Calculated properties

CuSbTe in Pnma by HSE12 => calculated max. energy gap near EF 0.659 eV, calculated HOMO-LUMO energy gap ΔEHL 0.659 eV
Ni8Nb in I4/mmm, (100) face, film thickness 15.0 Å by hybrid DFT (HSE06) => net spin moment 0.5 μ_B/atom
HfTiW14 in Cmmm, neutral Hf-on-W antisite (site 1 of 6), 32-atom cell by DFT (r2SCAN) => mean outward NN displacement Δr around the defect 0.037 angstrom, greatest distance moved by any host atom 0.037 angstrom
Ti2NbTe6 in C2/m by r2SCAN+D3(BJ) => density of electronic states g(E) within roughly 0.4 eV on either side of the Fermi level 0.542 states/eV per atom, shear modulus (VRH average) 17.23 GPa, Hill-averaged Young's modulus 43.60 GPa, ν_VRH 0.266
CrK3O8 in I-42m by B3PW91 => calculated max. energy gap near EF 4.221 eV, calculated HOMO-LUMO energy gap ΔEHL 4.221 eV, largest on-site spin moment 1.309 μB
HgCd2S2Se in Imm2, (010) face, film thickness 4.2 Å by rev-vdW-DF2 (remark: doubtful: it includes the strain energy of another functional's geometry) => surface energy 0.4 J m-2
PdCo3 in Pm-3m by DFT (r2SCAN) => calculated band gap 0.0 eV
GaIn6As7 in Cm, tin at the indium position (site 6 of 6), 1-in-18 replacement by DFT (r2SCAN) (remark: doubtful) => substitution energy E_sub 0.9 eV